Simulation summary

optB88-vdW run on Bi2SbS (R-3m) finished: cell volume per atom = 30 Å3/atom
r2SCAN run on Cs2NaGaH6 (Fm-3m) finished: cell volume per atom = 16 Å3/atom